Compound; Space group; System; Method; Remark; Result; experiment
WSe2; R3m; -; HSE06+D3; -; net magnetization 0.0 Bohr magnetons per atom; -
In4CdAg3; Amm2; -; r2SCAN+rVV10; -; formation energy 0.0 eV/atom; -
VLiS2; R-3m; -; r2SCAN+rVV10; the magnetic order is undecided; net magnetization 0.0 Bohr magnetons per atom; -
HfCu2O3; P63cm; -; r2SCAN+U; -; average volume per atom 14 Å³ per atom; -
MoLiOBr2F3; P-1; (100) surface plane; r2SCAN+rVV10; -; surface energy σ 0.2 J m-2; -
NbAg7S6; Pc; -; hybrid DFT (HSE06); -; "optical dielectric constant 6.44; frequency of the softest optical mode at the Brillouin-zone center -12 1/cm; maximum phonon frequency ω_max at Γ (with NAC) 434 1/cm"; -
Hf4CN3; P-3m1; -; DFT (r2SCAN); -; average volume per atom 12 Å³ per atom; -
BiTlO2; Pm; -; DFT (r2SCAN); -; average volume per atom 20 Å³ per atom; -
Mn10Ge3Si3; P-62m; -; r2SCAN, harmonic; -; "maximum phonon energy ħω_max (r²SCAN) 403 1/cm; DFT (r2SCAN) frequency of the lowest-lying period-doubling lattice mode (imaginary taken as negative) 66 1/cm; first phonon band gap edge ratio from r2SCAN (upper/lower, 1 when there is no gap) 1; volumetric heat capacity at 298 K in the harmonic approximation (r2SCAN) 2.81 MJ/(m³·K)"; -
AlZnNOF6; P3; -; HSE06+D3; -; computed band gap Eg 5.0 eV; -
InAu3O6; R-3m; -; hybrid DFT (HSE06); -; computed smallest direct band-gap energy Eg,dir 3.40 eV; -
ZrN; P63/mmc; -; r2SCAN+rVV10; -; "energy width ΔE of the transparent range above the lowest plasmon resonance 0.00 eV; photon-energy span of the hyperbolic band 0.00 eV; C* (CIE L*C*h) 16; color coordinate L* 87; a* value -4; b* color value (+ yellow, − blue) 15"; -
VNb2O4; Pnnm; double counting: following, bands: r2scan, kelvin: 600, wavelength: 633; r2SCAN+DMFT at 600 K with no U on the anions, paramagnetic, at long wavelengths; -; long-wavelength refractive index from DMFT 3.04; -
Ac4As3; Pm-3m; -; anisotropic Eliashberg theory in r2SCAN; -; Tc (anisotropic Eliashberg, r2SCAN) 0.0 K; -
WN2; P-6m2; -; an optimally tuned hybrid (PBE-based, with a spin-orbit correction); -; computed difference between the minimum direct gap and the fundamental gap with the optimally tuned hybrid functional 0.28 eV; -
Ti3BeB5; P-62m; (30-32) surface; DFT (r2SCAN); -; surface energy σ 3.4 J m-2; -
ZrPbO3; R-3; -; r2SCANh, of the electrons alone, at long wavelengths; -; "birefringence δ 0.140; refraction index 2.053"; ZrPbO3 (Pbam): refractive index 2.16 (at 589 nm, least principal value)
Pd2CuRb2S4; Fmmm; -; r2SCAN+rVV10; -; average volume per atom 24 Å³ per atom; -
TaAu2CuTe4; P-42c; -; AMSET without the carriers' screening of phonons (r2SCAN's bands fitted to HSE06's, with spin-orbit coupling); -; "polar optical phonon (POP) fraction of intrinsic electron scattering at 600 K 86 %; n-type power factor anisotropy at 600 K (AMSET, best-axis peak over worst-axis value at the same doping) 4.2; n-type PF_max at 600 K (AMSET, best axis) 15.1 μW/(cm K²); electrical conductivity σ calculated with AMSET for 10¹⁹ cm⁻³ electron doping at 600 K 20 S/cm; μe (n = 10¹⁹ cm⁻³, 600 K, AMSET) 12 cm²/(V s)"; -
CdAlAsTe; R3m; -; hybrid DFT (HSE06); -; average volume per atom 28 Å³ per atom; -
KIO3; R3c; -; DFT (r2SCAN); -; net magnetization 0.0 Bohr magnetons per atom; -
body-centered cubic Au; -; -; r2SCAN, harmonic; -; "DFT (r2SCAN) frequency of the lowest-lying period-doubling lattice mode (imaginary taken as negative) 1 1/cm; r2SCAN most negative phonon frequency (0 if no imaginary modes) -13 1/cm; maximum phonon energy ħω_max (r²SCAN) 143 1/cm"; -
Ca2Pd12Cd2BN; P-4m2; -; DFT (r2SCAN); -; net magnetization 0.0 Bohr magnetons per atom; -
In3LiSe4; Pm-3m; -; DFT (r2SCAN); -; "ρ 5.95 g/cm3; ΔE vs. competing phases 97 meV atom⁻¹; cohesive energy (E_coh) 3.13 eV/atom; D(EF) 0.21 per eV per atom"; -